cubic Ba2PaIrO6 [Fm-3m, No. 225] / r²SCAN / average Bader volume of Ba 22.6 Å^3 / average Bader volume of Pa 14.9 Å^3 / average Bader volume of Ir 13.0 Å^3 / average Bader volume of O 12.8 Å^3
CrCoNi2 [I-4m2] / r²SCAN / average Bader volume of Cr 9.8 Å^3 / average Bader volume of Co 11.3 Å^3 / average Bader volume of Ni 11.5 Å^3
Ba4Y2Cu5PdO14 [Fmmm] / r²SCAN+U / average Bader volume of Ba 22.0 Å^3 / average Bader volume of Y 11.9 Å^3 / average Bader volume of Cu 10.0 Å^3 / average Bader volume of Pd 17.5 Å^3 / average Bader volume of O 12.3 Å^3
K2Zn2BiAs [P-6m2] / r²SCAN+rVV10 / average Bader volume of K 22.4 Å^3 / average Bader volume of Zn 22.5 Å^3 / average Bader volume of Bi 45.7 Å^3 / average Bader volume of As 39.8 Å^3
orthorhombic La2InSn [Imma, No. 74] / r²SCAN / average Bader volume of La 25.9 Å^3 / average Bader volume of In 32.6 Å^3 / average Bader volume of Sn 36.4 Å^3
Hf4AlC2P [P-6m2] / r²SCAN / average Bader volume of Hf 13.2 Å^3 / average Bader volume of Al 24.8 Å^3 / average Bader volume of C 14.4 Å^3 / average Bader volume of P 20.6 Å^3
orthorhombic ordered Hf0.5Zr2.5In [Pbam, No. 55] / r²SCAN / average Bader volume of Hf 21.4 Å^3 / average Bader volume of Zr 19.9 Å^3 / average Bader volume of In 28.1 Å^3
monoclinic CsCrSnSe4 [Pm, No. 6] / r²SCAN+rVV10 / average Bader volume of Cs 38.0 Å^3 / average Bader volume of Cr 10.9 Å^3 / average Bader volume of Sn 16.5 Å^3 / average Bader volume of Se 33.0 Å^3
monoclinic Na3LiCuTeO6 [C2, No. 5] / r²SCAN+U / average Bader volume of Na 7.8 Å^3 / average Bader volume of Li 3.1 Å^3 / average Bader volume of Cu 9.7 Å^3 / average Bader volume of Te 8.6 Å^3 / average Bader volume of O 14.4 Å^3
tetragonal Y5Rh4Sn [P4/mmm, No. 123] / r²SCAN / average Bader volume of Y 15.2 Å^3 / average Bader volume of Rh 25.8 Å^3 / average Bader volume of Sn 34.3 Å^3
ScTiAu6 [Pmm2] / r²SCAN / average Bader volume of Sc 10.1 Å^3 / average Bader volume of Ti 10.2 Å^3 / average Bader volume of Au 19.8 Å^3
Au2Zn2Sb [I4/mmm] / r²SCAN / average Bader volume of Au 22.1 Å^3 / average Bader volume of Zn 13.2 Å^3 / average Bader volume of Sb 23.4 Å^3
orthorhombic VCoRuRh [Pmmm, No. 47] / r²SCAN / average Bader volume of V 9.0 Å^3 / average Bader volume of Co 11.0 Å^3 / average Bader volume of Ru 15.3 Å^3 / average Bader volume of Rh 15.4 Å^3
hexagonal Mg2Ni3Sn3 [P63/mcm, No. 193] / r²SCAN / average Bader volume of Mg 5.7 Å^3 / average Bader volume of Ni 18.5 Å^3 / average Bader volume of Sn 24.0 Å^3
monoclinic Sr2Co2P2N [C2/m, No. 12] / r²SCAN / average Bader volume of Sr 17.7 Å^3 / average Bader volume of Co 12.1 Å^3 / average Bader volume of P 24.3 Å^3 / average Bader volume of N 13.7 Å^3
Ba2LaGaTe5 [Cmc21] / r²SCAN+rVV10 / average Bader volume of Ba 28.6 Å^3 / average Bader volume of La 23.5 Å^3 / average Bader volume of Ga 18.5 Å^3 / average Bader volume of Te 46.2 Å^3
monoclinic Mg17CuAl11 [Cm, No. 8] / r²SCAN / average Bader volume of Mg 8.2 Å^3 / average Bader volume of Cu 34.3 Å^3 / average Bader volume of Al 35.4 Å^3
orthorhombic ScCu5Al7 [Imm2, No. 44] / r²SCAN / average Bader volume of Sc 12.0 Å^3 / average Bader volume of Cu 18.0 Å^3 / average Bader volume of Al 11.8 Å^3
LaAuZn4 [Cmcm] / r²SCAN / average Bader volume of La 22.1 Å^3 / average Bader volume of Au 23.8 Å^3 / average Bader volume of Zn 17.3 Å^3
orthorhombic ordered RhGe0.5Si0.5 [Pmn21, No. 31] / r²SCAN / average Bader volume of Rh 16.5 Å^3 / average Bader volume of Ge 13.2 Å^3 / average Bader volume of Si 11.1 Å^3
orthorhombic Pd2AuBi2 [Immm, No. 71] / r²SCAN / average Bader volume of Pd 18.3 Å^3 / average Bader volume of Au 21.6 Å^3 / average Bader volume of Bi 23.7 Å^3
Hf2Co2Ga [Immm] / r²SCAN / average Bader volume of Hf 14.5 Å^3 / average Bader volume of Co 16.2 Å^3 / average Bader volume of Ga 16.3 Å^3
monoclinic Zr2Ti3Ni4 [P21/c, No. 14] / r²SCAN / average Bader volume of Zr 14.7 Å^3 / average Bader volume of Ti 11.0 Å^3 / average Bader volume of Ni 19.0 Å^3
monoclinic Li2MgNpSe4 [P2/m, No. 10] / r²SCAN / average Bader volume of Li 4.0 Å^3 / average Bader volume of Mg 6.3 Å^3 / average Bader volume of Np 19.8 Å^3 / average Bader volume of Se 35.8 Å^3